DFT (PBEsol) predicts that the band of the rock of CH3 bonded to C (mixed with the Si-O stretch of O bonded to Mo and Si; Mo-O stretch of O bonded to Mo and Si; the lower in wavenumber of 2 such; one mode per cell) at the reacting site after the step O-MoCl4* + AlEt3 → O-MoEtCl3* + AlEt2Cl (earlier: MoCl5 binds at O-H and loses Cl as HCl) on α-cristobalite SiO2(101) with a single-silanol density of 4.9 nm⁻² (1.6 nm² per periodic cell) (remark: not checked against measurements; another conformer than in r2SCAN+rVV10; the product may have lower forms) has an infrared intensity I_⊥ (per cell, field perpendicular to the surface plane) of 45 km/mol.
DFT (PBEsol) gives the band of the symmetric C-H stretch of CH3 bonded to C (6 modes per cell) at the reacting site after the step Si-H* + Hf(NEt2)4 → Si-Hf(NEt2)3* + HNEt2 on Si(100)-(2×1):H with one H bonded to each Si of every dimer (1.2 nm² per periodic cell) (remark: not checked against measurements; the product may have lower forms; rough, from few k-points) an in-plane IR intensity per cell (x + y) of 120 km/mol.
rev-vdW-DF2 predicts that the band of the bend of OH bonded to Ga and In (mixed with the bend of OH bonded to two Zn; the 3rd highest in wavenumber of 4 such; one mode per cell) at the reacting site before the step O-H* + WF6 → O-WF5* + HF on amorphous InGaZnO4 surface carrying 6.9 × 10¹⁴ OH/cm² (1.2 nm² per periodic cell) (remark: not checked against measurements; one small patch, and a learned potential made the glass) has an infrared intensity I_⊥ (per cell, field perpendicular to the surface plane) of 1.4 km/mol.
rev-vdW-DF2 predicts that the band of the antisymmetric Si-N stretch of N bonded to Hf and two Si (one mode per cell) at the reacting site before the step N-H* + N-Hf(NH2)3* → (N)2Hf(NH2)2* + NH3 (earlier: HfCl4 binds at N-H and loses Cl as HCl, then NH3 replaces the grafted group's Cl with NH2, releasing HCl (three times)) on β-Si3N4(0001) with 6.0 NH2 and 6.0 NH per nm² (1.5 nm² cell) (remark: not checked against measurements) has an infrared intensity I_⊥ (per cell, field perpendicular to the surface plane) of 62 km/mol.